Simulation summary

Compound  Symmetry  Case  Functional  Remark  Result  experiment
rhombohedral NiSnB₂O₆  R3̄  temperature: 300  Boltzmann equation in r2SCAN+U  without scattering by spins  average lattice thermal conductivity at 300 K (r2SCAN+U) 17.0 W/(m K); lattice thermal conductivity along the least conductive direction at 300 K (BTE, r2SCAN+U) 14.59 W/(m K); κL,max/κL,min at 300 K from the r²SCAN+U phonon BTE 1.25  -
tetragonal Mo₂WO₆  P4₂/mnm  temperature: 300  Boltzmann equation in r2SCAN+U  without scattering by spins  average lattice thermal conductivity at 300 K (r2SCAN+U) 25.8 W/(m K); lattice thermal conductivity along the least conductive direction at 300 K (BTE, r2SCAN+U) 23.96 W/(m K); κL,max/κL,min at 300 K from the r²SCAN+U phonon BTE 1.11  -
La2Ti2O7  P21  temperature: 300  Boltzmann equation in r2SCAN+U  -  average lattice thermal conductivity at 300 K (r2SCAN+U) 1.95 W/(m K); lattice thermal conductivity along the least conductive direction at 300 K (BTE, r2SCAN+U) 1.21 W/(m K); κL,max/κL,min at 300 K from the r²SCAN+U phonon BTE 1.99; mean relative phonon linewidth at 300 K (r2SCAN+U) 3.4 %; relative contribution of phonon coherences to the lattice thermal conductivity at 300 K (BTE, r2SCAN+U) 43.24 %  -
rhombohedral MnNiO₂  R3̄m  temperature: 300  Boltzmann equation in r2SCAN+U  without scattering by spins  average lattice thermal conductivity at 300 K (r2SCAN+U) 18.3 W/(m K); lattice thermal conductivity along the least conductive direction at 300 K (BTE, r2SCAN+U) 17.52 W/(m K); κL,max/κL,min at 300 K from the r²SCAN+U phonon BTE 1.13  -
delafossite GaCuO₂  -  temperature: 300  Boltzmann equation in r2SCAN+U  -  average lattice thermal conductivity at 300 K (r2SCAN+U) 29.9 W/(m K); lattice thermal conductivity along the least conductive direction at 300 K (BTE, r2SCAN+U) 23.94 W/(m K); κL,max/κL,min at 300 K from the r²SCAN+U phonon BTE 1.75; average phonon linewidth-to-frequency ratio at 300 K from the Boltzmann transport equation with r2SCAN+U 1.94 %; relative contribution of phonon coherences to the lattice thermal conductivity at 300 K (BTE, r2SCAN+U) 0.51 %  -
cubic V₃B₇O₁₃I  F4̄3c  temperature: 300  Boltzmann equation in r2SCAN+U  without scattering by spins  average lattice thermal conductivity at 300 K (r2SCAN+U) 3.29 W/(m K); lattice thermal conductivity along the least conductive direction at 300 K (BTE, r2SCAN+U) 3.29 W/(m K); κL,max/κL,min at 300 K from the r²SCAN+U phonon BTE 1.00  -
rhombohedral NiZnO₃  R3̄  temperature: 300  Boltzmann equation in r2SCAN+U  -  average lattice thermal conductivity at 300 K (r2SCAN+U) 12.9 W/(m K); lattice thermal conductivity along the least conductive direction at 300 K (BTE, r2SCAN+U) 9.38 W/(m K); κL,max/κL,min at 300 K from the r²SCAN+U phonon BTE 1.56; average phonon linewidth-to-frequency ratio at 300 K from the Boltzmann transport equation with r2SCAN+U 1.20 %; relative contribution of phonon coherences to the lattice thermal conductivity at 300 K (BTE, r2SCAN+U) 2.00 %  -
rhombohedral NiGeB₂O₆  R3̄  temperature: 300  Boltzmann equation in r2SCAN+U  without scattering by spins  average lattice thermal conductivity at 300 K (r2SCAN+U) 21.1 W/(m K); lattice thermal conductivity along the least conductive direction at 300 K (BTE, r2SCAN+U) 17.05 W/(m K); κL,max/κL,min at 300 K from the r²SCAN+U phonon BTE 1.36  -
orthorhombic PdCu₂O₃  Cccm  temperature: 300  Boltzmann equation in r2SCAN+U  without scattering by spins  average lattice thermal conductivity at 300 K (r2SCAN+U) 51.2 W/(m K); lattice thermal conductivity along the least conductive direction at 300 K (BTE, r2SCAN+U) 44.56 W/(m K); κL,max/κL,min at 300 K from the r²SCAN+U phonon BTE 1.33  -
Cu3O2  Cmmm  temperature: 300  Boltzmann equation in r2SCAN+U  without scattering by spins  average lattice thermal conductivity at 300 K (r2SCAN+U) 9.80 W/(m K); lattice thermal conductivity along the least conductive direction at 300 K (BTE, r2SCAN+U) 6.92 W/(m K); κL,max/κL,min at 300 K from the r²SCAN+U phonon BTE 2.18  -
Mg4NiO5  C2/m  temperature: 300  Boltzmann equation in r2SCAN+U  without scattering by spins  average lattice thermal conductivity at 300 K (r2SCAN+U) 25.1 W/(m K); lattice thermal conductivity along the least conductive direction at 300 K (BTE, r2SCAN+U) 18.75 W/(m K); κL,max/κL,min at 300 K from the r²SCAN+U phonon BTE 1.69  -
2H delafossite AlCuO₂  -  temperature: 300  Boltzmann equation in r2SCAN+U  -  average lattice thermal conductivity at 300 K (r2SCAN+U) 62.6 W/(m K); lattice thermal conductivity along the least conductive direction at 300 K (BTE, r2SCAN+U) 54.97 W/(m K); κL,max/κL,min at 300 K from the r²SCAN+U phonon BTE 1.41; average phonon linewidth-to-frequency ratio at 300 K from the Boltzmann transport equation with r2SCAN+U 1.29 %; relative contribution of phonon coherences to the lattice thermal conductivity at 300 K (BTE, r2SCAN+U) 0.41 %  AlCuO2 (delafossite, R-3m): thermal conductivity 3.5 W/(m K) (298 K, bulk material)